Calculations on a neutral interstitial hydrogen atom in trigonal Si$_{5}$Sn in P3m1 (Sn-rich limit, 36-atom supercell) with DFT-LDA (remark: doubtful: it includes the strain energy of another functional's geometry) yield an E$_{f}$ of 1.12 eV.
Calculations on a neutral Li interstitial in MgZn7O8 in C2 (32-atom cell, from the pure elements) with TM (remark: doubtful: it includes the strain energy of another functional's geometry) yield an E$_{f}$ of -0.48 eV.